Relaxed structures from a DFT study of these cases:
- C on Si's site with added F near the interface of SiO2 on the polar faces of 4H-SiC
- C on Si's site near the interface of SiO2 on the polar faces of 4H-SiC

They can include metastable forms and reference structures, such as a clean host or a free molecule. Learned potentials proposed many of the starting structures, and made any amorphous part.

A periodic cell (C92FH8O63Si119, charge +1), relaxed in r2SCAN:
283
Lattice="11.0972 0 0 -0.4268 11.089 0 -0.8096 0.6209 25.9901" pbc="T T T"
C 4.052 4.589 0.513
C 4.923 1.581 0.642
C 3.169 7.572 0.64
C 7.958 0.987 0.725
C 1.889 2.319 0.735
C 0.968 5.249 0.72
C 6.154 6.812 0.705
C 8.274 8.975 0.699
C 10.851 0.053 0.754
C 10.011 2.994 0.766
C 7.018 3.835 0.76
C 9.179 6.013 0.803
C 0.183 8.235 0.806
C 5.303 9.761 0.786
C 2.317 10.496 0.762
Si 3.622 2.846 1.224
Si 2.744 5.806 1.177
Si 6.587 2.119 1.327
Si 0.61 3.516 1.345
Si 5.73 5.08 1.29
Si 7.851 7.27 1.346
Si 4.876 8.033 1.339
Si 7.032 10.265 1.267
Si 1.46 0.601 1.366
Si 8.726 4.26 1.355
Si -0.23 6.532 1.426
Si 1.893 8.756 1.356
Si 9.981 9.443 1.372
Si 4.03 10.988 1.357
Si 9.633 1.306 1.472
C 2.732 5.798 3.147
C 6.585 2.092 3.218
C 3.618 2.846 3.156
C 0.629 3.537 3.22
C 8.719 4.293 3.228
C 5.72 5.065 3.197
C 7.874 7.266 3.238
C 4.877 8.021 3.233
C 7.032 10.25 3.2
C 4.032 10.979 3.243
C 1.473 0.607 3.25
C 9.602 1.323 3.31
C -0.237 6.509 3.284
C 1.897 8.737 3.261
C 10.001 9.459 3.264
Si 3.186 1.128 3.847
Si 8.292 2.563 3.846
Si 5.308 3.337 3.829
Si 2.338 4.072 3.807
Si 10.445 4.758 3.815
Si 7.435 5.543 3.839
Si 4.432 6.293 3.831
Si 6.17 0.373 3.853
Si 0.212 1.832 3.89
Si 1.458 7.008 3.897
Si 9.576 7.743 3.893
Si 6.594 8.51 3.854
Si 3.602 9.252 3.874
Si 0.619 9.972 3.88
Si 8.727 10.69 3.89
C 8.289 2.545 5.724
C 5.319 3.346 5.737
C 2.34 4.078 5.723
C 10.43 4.7 5.654
C 7.449 5.542 5.745
C 4.423 6.307 5.744
C 6.177 0.367 5.753
C 3.193 1.136 5.757
C 0.206 1.823 5.768
C 9.569 7.752 5.803
C 6.598 8.499 5.783
C 3.598 9.257 5.775
C 0.624 9.988 5.782
C 8.732 10.691 5.779
C 1.384 6.999 5.85
Si 0.649 3.543 6.335
Si 8.732 4.26 6.271
Si 1.497 0.627 6.398
Si 9.586 1.337 6.358
Si 6.592 2.099 6.357
Si 3.621 2.863 6.375
Si 5.72 5.085 6.351
Si 2.715 5.802 6.405
Si -0.425 6.365 6.395
Si 7.882 7.256 6.412
Si 4.876 8.027 6.385
Si 1.89 8.763 6.415
Si 10.027 9.486 6.403
Si 7.024 10.23 6.399
Si 4.047 10.996 6.389
C 8.921 4.34 8.126
C 9.589 1.361 8.238
C 6.653 2.171 8.244
C 0.686 3.511 8.216
C 5.741 5.142 8.24
C 9.945 5.622 8.213
C 1.521 0.668 8.297
C 3.652 2.897 8.278
C 2.657 5.836 8.301
C 4.899 8.063 8.284
C 2.02 8.934 8.308
C 10.039 9.569 8.304
C 7.041 10.261 8.297
C 4.113 11.077 8.29
C 7.967 7.264 8.367
F 0.339 7.186 8.482
Si 10.093 3.043 8.82
Si 7.061 3.923 8.803
Si -0.209 0.226 8.916
Si 7.899 0.923 8.914
Si 4.948 1.707 8.937
Si 1.964 2.387 8.918
Si 4.009 4.631 8.916
Si 0.857 5.215 8.909
Si 6.162 6.847 8.936
Si 3.178 7.579 8.937
Si 5.329 9.798 8.938
Si 2.435 10.615 8.933
C 9.014 6.409 9.026
Si 0.361 8.695 9.048
Si 8.337 9.079 8.965
C 9.105 6.274 10.502
C 10.06 3.145 10.68
C 7.009 3.919 10.652
C 7.893 0.974 10.824
C 1.924 2.462 10.829
C 4.038 4.657 10.821
C 1.009 5.388 10.795
C 6.148 6.885 10.812
C 3.184 7.618 10.841
C 0.221 8.424 10.849
C 8.311 9.121 10.836
C 5.32 9.83 10.843
C 2.362 10.597 10.825
C -0.65 11.343 10.81
C 4.91 1.712 10.867
Si 8.755 4.429 11.027
Si -0.257 6.65 11.345
Si 1.494 0.739 11.433
Si 6.63 2.229 11.44
Si 5.773 5.142 11.392
Si 2.752 5.889 11.444
Si 7.848 7.389 11.409
Si 9.595 1.486 11.458
Si 3.616 2.952 11.508
Si 0.606 3.666 11.459
Si 4.891 8.116 11.491
Si 1.937 8.882 11.475
Si 10.017 9.639 11.457
Si 7.023 10.346 11.466
Si 4.051 11.066 11.503
C 8.765 4.463 12.759
C -0.297 6.621 13.246
C 1.488 0.744 13.286
C 5.823 5.139 13.266
C 7.903 7.345 13.287
C 1.895 8.87 13.333
C 10.021 9.644 13.306
C 7.027 10.35 13.349
C 9.593 1.529 13.432
C 6.641 2.254 13.369
C 0.57 3.69 13.404
C 2.777 5.914 13.351
C 4.921 8.116 13.427
C 4.036 11.05 13.421
C 3.595 2.981 13.47
Si 8.373 2.972 13.834
Si 10.208 4.875 13.82
Si 7.643 5.513 13.777
Si 4.555 6.355 13.93
Si 1.419 7.135 13.886
Si 9.596 7.893 13.856
Si 0.629 10.118 13.923
Si 6.183 0.505 13.979
Si 3.175 1.213 13.989
Si 0.235 1.942 14.012
Si 5.362 3.476 13.97
Si 6.662 8.596 13.986
Si 8.729 10.856 13.966
Si 2.253 4.254 14.05
Si 3.572 9.285 14.073
C 8.73 4.482 15.097
H 1.207 7.166 15.33
O 9.544 8.006 15.485
O 6.068 0.519 15.588
O 2.963 1.094 15.618
O 5.534 3.68 15.599
O 4.793 6.208 15.553
O 7 8.618 15.611
O 0.677 10.282 15.564
O 8.733 10.585 15.592
O 0.438 1.728 15.67
O 1.989 4.531 15.661
O 3.338 9.007 15.681
H 8.704 4.498 16.184
Si 8.496 9.067 16.156
Si 1.539 0.614 16.257
Si 5.191 4.963 16.533
H 10.406 1.817 17.132
Si 2.396 5.18 17.105
O 2.434 6.797 17.078
Si 3.079 8.291 17.136
Si 6.229 0.791 17.163
O 7.453 1.827 17.333
O 3.878 4.614 17.405
O 6.278 5.333 17.661
O 8.773 8.999 17.717
O 4.888 1.479 17.769
O 4.541 8.205 17.802
O 6.09 10.429 17.839
O 1.653 0.467 17.853
O 10.014 1.555 17.976
O 2.087 9.15 18.081
O 1.501 4.624 18.331
Si 8.607 2.186 18.409
O 8.729 3.809 18.523
Si 5.587 9.103 18.635
O 8.96 6.516 18.701
Si 8.399 8.02 18.95
O 6.786 8.1 19.04
Si 1.478 10.368 18.964
Si 4.559 2.254 19.162
O 2.995 2.641 19.271
Si 5.889 5.082 19.261
O 5.494 3.525 19.406
Si 8.71 5.113 19.491
Si 1.882 3.737 19.654
H 4.835 5.974 19.733
O 0.067 10.05 19.671
O 8.153 1.475 19.793
O 4.865 9.612 19.97
O 7.235 5.272 20.14
O 0.526 3.029 20.188
O 2.51 10.708 20.184
O 4.964 1.214 20.322
O 9.046 8.62 20.287
O 9.806 4.901 20.651
Si 4.064 10.806 20.682
Si -1.003 9.717 20.838
O 2.439 4.678 20.88
Si 8.671 1.189 21.294
Si -0.515 3.628 21.294
O 9.261 11.014 21.331
O 9.522 2.505 21.731
O 1.053 6.717 21.758
O -0.24 9.033 22.094
O 7.36 0.944 22.233
Si 1.654 5.267 22.178
O 4.526 10.679 22.229
O 0.415 4.234 22.499
Si 0.18 7.636 22.765
Si 5.634 11.516 23.081
O 9.958 6.776 23.199
O 2.532 5.527 23.514
O 5.234 1.557 23.857
O 8.839 4.418 24.093
O 1.115 7.896 24.071
O 4.044 3.658 24.219
O 9.771 1.975 24.306
O 5.085 5.93 24.326
O 3.926 8.114 24.277
O 6.667 8.2 24.281
O 2.407 10.063 24.343
O 8.709 10.317 24.329
O 6.163 10.615 24.304
O 0.002 11.17 24.335
O 2.616 1.52 24.364
Si 9.591 5.841 24.459
Si 3.665 5.144 24.609
Si 4.057 2.163 24.748
Si 5.318 7.459 24.823
Si 2.436 8.508 24.775
Si 7.311 9.623 24.83
Si 1.501 11.255 24.904
Si 9.634 11.567 24.876
Si 8.802 3.07 25.026
O 7.454 2.08 25.316
O -0.092 5.626 25.277
O 8.55 6.727 25.347
H 1.014 2.937 25.629
H 6.225 4.446 25.655
H -0.635 8.815 25.7
H 4.461 10.389 25.683

A periodic cell (C92FH8O63Si119, net moment 1 μB), relaxed in r2SCAN:
283
Lattice="11.0972 0 0 -0.4268 11.089 0 -0.8096 0.6209 25.9901" pbc="T T T"
C 4.053 4.593 0.494
C 4.929 1.592 0.641
C 3.179 7.584 0.637
C 7.966 0.99 0.738
C 0.975 5.259 0.723
C 6.161 6.818 0.698
C 8.281 8.982 0.698
C 10.857 0.062 0.753
C 1.887 2.337 0.751
C 10.024 2.999 0.769
C 7.033 3.839 0.759
C 9.188 6.02 0.803
C 0.19 8.244 0.804
C 5.312 9.771 0.793
C 2.323 10.515 0.76
Si 3.624 2.856 1.227
Si 2.753 5.813 1.172
Si 6.596 2.124 1.335
Si 5.731 5.08 1.27
Si 7.859 7.276 1.346
Si 4.89 8.041 1.347
Si 7.04 10.264 1.29
Si 1.463 0.617 1.374
Si 0.609 3.535 1.375
Si 8.746 4.264 1.362
Si -0.223 6.542 1.433
Si 1.901 8.774 1.351
Si 9.989 9.453 1.375
Si 4.039 10.999 1.363
Si 9.642 1.314 1.483
C 2.744 5.805 3.129
C 6.591 2.091 3.222
C 3.616 2.854 3.156
C 8.745 4.294 3.229
C 5.709 5.056 3.159
C 7.886 7.259 3.229
C 4.895 8.025 3.239
C 1.912 8.761 3.242
C 7.042 10.24 3.222
C 4.041 10.99 3.244
C 1.472 0.627 3.255
C 9.612 1.331 3.315
C 0.619 3.569 3.255
C -0.22 6.53 3.288
C 10.006 9.473 3.26
Si 5.307 3.334 3.826
Si 2.339 4.087 3.818
Si 7.424 5.518 3.782
Si 4.443 6.295 3.818
Si 6.181 0.366 3.872
Si 3.188 1.136 3.853
Si 0.213 1.856 3.913
Si 8.3 2.567 3.854
Si 10.446 4.806 3.884
Si 1.489 7.033 3.87
Si 9.587 7.757 3.895
Si 6.619 8.485 3.896
Si 3.617 9.263 3.874
Si 0.625 9.988 3.88
Si 8.735 10.7 3.905
C 7.405 5.443 5.622
C 8.292 2.541 5.723
C 5.304 3.327 5.735
C 2.337 4.1 5.732
C 4.438 6.301 5.724
C 6.191 0.338 5.768
C 3.191 1.14 5.758
C 0.202 1.874 5.79
C 10.428 4.822 5.766
C 1.476 7.047 5.782
C 9.604 7.77 5.785
C 3.625 9.266 5.767
C 0.631 10.007 5.772
C 8.738 10.71 5.784
C 6.661 8.413 5.853
Si 8.701 4.26 6.278
Si 5.71 5.067 6.323
Si 1.486 0.653 6.402
Si 9.581 1.358 6.376
Si 6.587 2.08 6.366
Si 3.604 2.865 6.38
Si 0.63 3.615 6.375
Si 2.746 5.822 6.391
Si -0.241 6.555 6.447
Si 8.007 6.999 6.387
Si 4.889 8.013 6.395
Si 1.913 8.783 6.399
Si 10.024 9.511 6.406
Si 7.056 10.187 6.445
Si 4.05 10.993 6.396
C 8.626 5.992 8.03
C 8.624 4.458 8.127
C 9.566 1.457 8.247
C 5.686 5.14 8.227
C 1.493 0.716 8.293
C 6.577 2.128 8.251
C 3.605 2.902 8.282
C 0.628 3.677 8.253
C 2.714 5.865 8.293
C 4.764 8.079 8.292
C 1.907 8.862 8.286
C 10.076 9.625 8.277
C 7.087 10.235 8.33
C 4.053 11.037 8.294
C -0.237 6.694 8.369
F 7.163 7.754 8.548
Si 10.007 3.206 8.813
Si 6.952 3.88 8.81
Si -0.227 0.257 8.906
Si 7.884 0.916 8.91
Si 4.883 1.67 8.937
Si 1.896 2.443 8.925
Si 3.982 4.622 8.92
Si 1.006 5.395 8.944
Si 3.105 7.605 8.936
Si 0.233 8.398 8.926
Si 5.327 9.795 8.937
Si 2.346 10.569 8.926
Si 5.862 6.807 9.009
C 9.382 6.784 9.023
Si 8.51 8.975 9.017
C 9.216 6.265 10.509
C 10.043 3.158 10.677
C 6.982 3.904 10.66
C 7.879 0.967 10.822
C 1.901 2.458 10.832
C 4.026 4.646 10.83
C 1.047 5.39 10.844
C 6.129 6.854 10.831
C 3.173 7.611 10.846
C 0.211 8.379 10.814
C 5.314 9.816 10.845
C 2.335 10.578 10.817
C -0.665 11.335 10.801
C 4.882 1.694 10.866
C 8.316 9.097 10.852
Si 8.749 4.473 10.989
Si 1.473 0.727 11.421
Si 9.585 1.49 11.435
Si 6.612 2.216 11.434
Si 5.759 5.11 11.414
Si -0.247 6.64 11.396
Si 7.894 7.346 11.385
Si 1.9 8.862 11.449
Si 10.031 9.61 11.434
Si 3.595 2.938 11.506
Si 0.592 3.671 11.453
Si 2.754 5.886 11.476
Si 4.878 8.11 11.504
Si 7.025 10.331 11.45
Si 4.028 11.046 11.491
C 8.746 4.461 12.74
C 1.476 0.733 13.281
C 5.811 5.124 13.284
C -0.286 6.605 13.297
C 7.896 7.327 13.282
C 1.882 8.856 13.322
C 10.02 9.627 13.295
C 7.021 10.337 13.339
C 9.583 1.521 13.417
C 6.625 2.238 13.367
C 0.558 3.681 13.407
C 2.781 5.909 13.38
C 4.913 8.105 13.434
C 4.023 11.036 13.416
C 3.582 2.969 13.471
Si 8.362 2.965 13.81
Si 10.192 4.862 13.816
Si 7.636 5.499 13.775
Si 4.552 6.345 13.944
Si 1.419 7.13 13.913
Si 9.593 7.878 13.856
Si 0.62 10.104 13.914
Si 8.725 10.847 13.943
Si 6.175 0.49 13.968
Si 3.162 1.2 13.979
Si 0.221 1.932 14.001
Si 5.35 3.458 13.973
Si 6.661 8.585 13.973
Si 2.241 4.244 14.052
Si 3.557 9.274 14.061
C 8.716 4.456 15.087
H 1.245 7.191 15.359
O 9.532 8.003 15.488
O 6.06 0.503 15.584
O 2.955 1.085 15.613
O 5.516 3.659 15.607
O 4.795 6.201 15.572
O 6.99 8.618 15.606
O 0.672 10.268 15.56
O 8.728 10.584 15.578
O 0.424 1.714 15.665
O 1.986 4.517 15.67
O 3.328 8.995 15.677
Si 8.486 9.069 16.144
Si 1.528 0.603 16.244
H 8.692 4.464 16.174
Si 5.186 4.946 16.535
H 10.389 1.788 17.101
Si 2.395 5.167 17.108
O 2.438 6.785 17.104
Si 3.075 8.282 17.129
Si 6.22 0.788 17.151
O 7.443 1.825 17.331
O 3.876 4.602 17.418
O 6.277 5.313 17.665
O 8.759 9.005 17.71
O 1.648 0.46 17.845
O 4.882 1.482 17.762
O 4.538 8.205 17.799
O 6.08 10.434 17.849
O 10.01 1.555 17.96
O 2.085 9.142 18.08
O 1.495 4.611 18.333
Si 8.604 2.183 18.397
O 8.726 3.806 18.522
Si 5.581 9.101 18.633
O 8.954 6.517 18.698
Si 8.394 8.024 18.939
O 6.781 8.099 19.04
Si 1.476 10.364 18.954
Si 4.555 2.247 19.158
O 2.99 2.628 19.279
Si 5.885 5.073 19.262
O 5.486 3.518 19.422
Si 8.707 5.111 19.485
Si 1.878 3.727 19.653
H 4.836 5.97 19.735
O 0.067 10.048 19.668
O 8.158 1.473 19.785
O 4.861 9.598 19.975
O 7.233 5.266 20.14
O 0.522 3.02 20.192
O 2.508 10.704 20.178
O 4.968 1.202 20.312
O 9.044 8.62 20.279
O 9.806 4.9 20.644
Si 4.061 10.798 20.678
Si 10.092 9.715 20.832
O 2.435 4.672 20.877
Si 8.669 1.188 21.288
Si -0.519 3.627 21.292
O 9.261 11.013 21.327
O 9.515 2.506 21.728
O 1.055 6.717 21.753
O -0.242 9.03 22.088
O 7.355 0.942 22.223
Si 1.653 5.266 22.173
O 4.521 10.68 22.227
O 0.411 4.236 22.494
Si 0.187 7.638 22.765
Si 5.632 11.516 23.078
O 9.968 6.776 23.202
O 2.535 5.523 23.504
O 5.236 1.558 23.856
O 8.847 4.42 24.096
O 1.131 7.905 24.062
O 4.063 3.665 24.208
O 9.78 1.982 24.302
O 5.085 5.943 24.315
O 3.935 8.131 24.269
O 6.676 8.208 24.278
O 2.411 10.079 24.344
O 8.713 10.328 24.328
O 6.166 10.617 24.297
O 0.008 11.179 24.332
O 2.619 1.537 24.361
Si 9.599 5.843 24.465
Si 3.67 5.148 24.602
Si 4.064 2.173 24.751
Si 5.323 7.47 24.821
Si 2.447 8.523 24.776
Si 7.316 9.632 24.833
Si 1.506 11.272 24.907
Si 9.641 11.576 24.88
Si 8.814 3.072 25.034
O 7.469 2.076 25.323
O -0.085 5.631 25.281
O 8.557 6.731 25.346
H 0.995 2.969 25.646
H 6.252 4.44 25.655
H -0.633 8.821 25.699
H 4.478 10.401 25.69

A periodic cell (C92FH8O63Si119, net moment 1 μB), relaxed in r2SCAN:
283
Lattice="11.0972 0 0 -0.4268 11.089 0 -0.8096 0.6209 25.9901" pbc="T T T"
C 4.033 4.606 0.493
C 4.909 1.604 0.635
C 3.156 7.595 0.635
C 7.945 1.005 0.732
C 0.953 5.271 0.73
C 6.142 6.831 0.695
C 8.261 8.994 0.699
C 10.832 0.074 0.76
C 1.861 2.348 0.753
C 10 3.014 0.775
C 7.014 3.857 0.754
C 9.168 6.034 0.805
C 0.167 8.255 0.812
C 5.29 9.784 0.784
C 2.297 10.526 0.755
Si 3.6 2.867 1.222
Si 2.732 5.825 1.173
Si 6.576 2.143 1.325
Si 5.712 5.095 1.27
Si 7.839 7.288 1.345
Si 4.867 8.053 1.338
Si 7.02 10.282 1.279
Si 1.438 0.627 1.376
Si 0.585 3.548 1.382
Si 8.722 4.28 1.369
Si -0.245 6.553 1.442
Si 1.88 8.785 1.352
Si 9.966 9.464 1.384
Si 4.013 11.01 1.352
Si 9.617 1.328 1.489
C 3.589 2.865 3.15
C 2.721 5.816 3.131
C 6.571 2.116 3.208
C 8.717 4.314 3.237
C 5.688 5.071 3.159
C 7.863 7.275 3.226
C 4.872 8.036 3.224
C 1.89 8.77 3.246
C 7.019 10.265 3.208
C 4.01 11.001 3.228
C 1.444 0.635 3.258
C 9.585 1.349 3.324
C 0.593 3.581 3.263
C -0.246 6.542 3.299
C 9.982 9.482 3.272
Si 6.146 0.395 3.837
Si 3.161 1.145 3.848
Si 5.28 3.347 3.817
Si 2.315 4.097 3.819
Si 7.398 5.541 3.796
Si 4.423 6.307 3.816
Si 0.189 1.867 3.92
Si 8.274 2.59 3.865
Si 10.417 4.818 3.896
Si 1.466 7.04 3.875
Si 9.558 7.765 3.909
Si 6.592 8.51 3.868
Si 3.6 9.271 3.868
Si 0.604 9.994 3.889
Si 8.713 10.716 3.91
C 7.375 5.492 5.643
C 6.14 0.386 5.712
C 8.267 2.578 5.742
C 5.271 3.333 5.717
C 2.312 4.106 5.733
C 4.424 6.31 5.72
C 3.158 1.142 5.752
C 0.179 1.883 5.796
C 10.395 4.834 5.785
C 1.454 7.048 5.789
C 9.566 7.77 5.811
C 6.633 8.467 5.795
C 3.62 9.265 5.764
C 0.613 10.002 5.786
C 8.719 10.726 5.801
Si 8.658 4.313 6.316
Si 5.676 5.056 6.328
Si 1.46 0.653 6.406
Si 9.557 1.382 6.386
Si 6.553 2.103 6.356
Si 3.576 2.864 6.379
Si 0.607 3.624 6.382
Si 2.735 5.824 6.392
Si 7.923 7.085 6.409
Si 4.909 8.017 6.386
Si 1.919 8.777 6.394
Si 10.003 9.505 6.422
Si 6.993 10.255 6.373
Si 4.02 11.001 6.381
Si -0.265 6.557 6.456
C 6.529 2.143 8.241
C 8.51 4.526 8.156
C 5.614 5.049 8.214
C 8.225 6.167 8.249
F 7.593 8.501 8.245
C 6.785 10.563 8.185
C 1.463 0.695 8.299
C 9.553 1.477 8.259
C 3.566 2.877 8.281
C 0.608 3.677 8.261
C 2.716 5.855 8.292
C 4.994 8 8.281
C 2.01 8.812 8.283
C 10.137 9.585 8.304
C 4.004 11.025 8.281
C -0.284 6.658 8.378
Si 9.979 3.246 8.831
Si 6.898 3.853 8.806
Si -0.241 0.243 8.927
Si 7.863 1.001 8.922
Si 4.854 1.653 8.931
Si 1.873 2.424 8.926
Si 3.968 4.596 8.915
Si 1.006 5.389 8.95
Si 6.278 6.638 8.897
Si 3.265 7.55 8.924
Si 0.352 8.343 8.92
Si 5.291 9.786 8.919
Si 2.332 10.554 8.922
C 9.351 6.775 9.097
Si 8.886 8.633 9.195
C 9.254 6.229 10.576
C 10.059 3.148 10.691
C 6.996 3.88 10.66
C 7.897 0.963 10.822
C 1.914 2.443 10.835
C 4.051 4.63 10.827
C 6.228 6.837 10.793
C 3.234 7.588 10.833
C 0.252 8.352 10.819
C 5.343 9.801 10.824
C 2.353 10.56 10.814
C -0.65 11.321 10.82
C 4.893 1.676 10.863
C 1.079 5.375 10.852
C 8.37 9.066 10.878
Si 8.758 4.447 11.008
Si 1.497 0.713 11.427
Si 9.602 1.481 11.445
Si 6.62 2.202 11.44
Si 5.792 5.106 11.394
Si -0.204 6.613 11.428
Si 7.929 7.307 11.449
Si 1.952 8.837 11.443
Si 7.057 10.315 11.42
Si 3.613 2.926 11.504
Si 0.613 3.658 11.46
Si 2.793 5.868 11.472
Si 4.947 8.076 11.461
Si 10.086 9.603 11.474
Si 4.053 11.026 11.484
C 8.764 4.438 12.759
C 1.505 0.714 13.285
C 5.837 5.111 13.275
C -0.252 6.583 13.325
C 7.933 7.306 13.328
C 1.919 8.834 13.316
C 10.06 9.605 13.321
C 7.055 10.317 13.321
C 9.607 1.505 13.423
C 6.644 2.22 13.37
C 0.582 3.663 13.413
C 2.812 5.893 13.378
C 4.956 8.085 13.413
C 4.051 11.015 13.409
C 3.604 2.953 13.47
Si 8.381 2.942 13.823
Si 10.214 4.838 13.831
Si 7.657 5.475 13.797
Si 4.584 6.331 13.936
Si 1.458 7.112 13.921
Si 9.63 7.856 13.89
Si 0.664 10.085 13.922
Si 8.753 10.83 13.946
Si 6.203 0.468 13.962
Si 3.192 1.183 13.978
Si 0.248 1.914 14.005
Si 5.371 3.446 13.968
Si 6.69 8.571 13.979
Si 3.598 9.25 14.048
Si 2.267 4.229 14.052
C 8.738 4.429 15.105
H 1.292 7.191 15.367
O 9.56 7.997 15.519
O 6.088 0.473 15.579
O 2.985 1.073 15.613
O 5.536 3.651 15.601
O 4.822 6.192 15.566
O 7.01 8.621 15.613
O 0.717 10.249 15.567
O 8.751 10.576 15.581
O 0.45 1.693 15.668
O 2.006 4.509 15.669
O 3.367 8.97 15.666
Si 1.561 0.59 16.246
H 8.716 4.435 16.191
Si 8.505 9.066 16.156
Si 5.207 4.937 16.531
Si 6.236 0.774 17.146
H 10.408 1.768 17.114
Si 2.415 5.156 17.107
O 2.462 6.773 17.108
Si 3.099 8.27 17.123
O 7.46 1.811 17.321
O 3.897 4.589 17.413
O 4.898 1.478 17.749
O 6.295 5.303 17.662
O 8.769 9.011 17.724
O 1.669 0.452 17.848
O 4.557 8.194 17.802
O 6.09 10.428 17.86
O 10.021 1.54 17.971
O 2.105 9.135 18.068
O 1.513 4.599 18.33
Si 8.613 2.174 18.394
O 8.738 3.797 18.511
Si 5.595 9.09 18.639
O 8.966 6.509 18.691
Si 8.407 8.014 18.944
O 6.795 8.088 19.046
Si 1.491 10.35 18.951
Si 4.573 2.237 19.15
O 3.01 2.624 19.284
Si 5.902 5.061 19.258
O 5.508 3.504 19.417
Si 8.721 5.102 19.476
Si 1.893 3.72 19.655
H 4.849 5.954 19.731
O 0.079 10.034 19.663
O 8.154 1.476 19.784
O 4.871 9.58 19.983
O 7.249 5.256 20.136
O 0.538 3.009 20.192
O 2.519 10.688 20.178
O 4.984 1.184 20.297
O 9.061 8.602 20.285
O 9.821 4.888 20.633
Si 4.072 10.785 20.676
Si -0.997 9.71 20.827
O 2.437 4.675 20.877
Si 8.669 1.184 21.284
Si -0.509 3.616 21.288
O 9.257 11.006 21.31
O 9.525 2.496 21.724
O 1.041 6.716 21.749
O -0.238 9.037 22.092
O 7.356 0.944 22.224
Si 1.648 5.268 22.17
O 4.524 10.68 22.227
O 0.413 4.23 22.493
Si 0.178 7.639 22.764
Si 5.627 11.527 23.078
O 9.954 6.782 23.2
O 2.524 5.534 23.502
O 5.219 1.571 23.842
O 8.83 4.433 24.098
O 1.117 7.901 24.063
O 4.049 3.677 24.206
O 9.762 1.997 24.309
O 5.069 5.957 24.313
O 3.916 8.145 24.27
O 6.657 8.224 24.275
O 2.382 10.086 24.338
O 8.696 10.34 24.328
O 6.154 10.637 24.306
O -0.015 11.197 24.331
O 2.604 1.544 24.356
Si 9.581 5.856 24.468
Si 3.655 5.159 24.602
Si 4.048 2.183 24.743
Si 5.305 7.484 24.819
Si 2.426 8.532 24.775
Si 7.301 9.644 24.835
Si 1.484 11.283 24.903
Si 9.619 11.59 24.884
Si 8.794 3.088 25.039
O 7.448 2.095 25.32
O -0.107 5.642 25.288
O 8.538 6.745 25.347
H 0.961 2.98 25.649
H 6.24 4.467 25.649
H -0.66 8.83 25.707
H 4.457 10.413 25.681
